DFT results

Within DFT-PBE, rock-salt CdO (-1.5% biaxial strain parallel to (111)) (remark: doubtful) is found to have a density of electronic states g(E) within roughly 0.2 eV on either side of the Fermi level of 0.037 states/eV per atom.
MoTa3C2 (space group P3m1, #156) was studied in DFT-PBE, where its density of electronic states g(E) within roughly 0.2 eV on either side of the Fermi level equals 0.302 states/eV per atom.
Within DFT (LDA), HfNb3N4 (space group P-6m2) (on the lattice of HfZr3N4) is found to have a density of electronic states g(E) within roughly 0.2 eV on either side of the Fermi level of 0.338 states/eV per atom.
Within DFT (LDA), NiAs-type SnIr is found to have a density of electronic states g(E) within roughly 0.2 eV on either side of the Fermi level of 0.393 states/eV per atom and a mean Fermi velocity ⟨vF⟩ of 7.921 10⁵ m/s.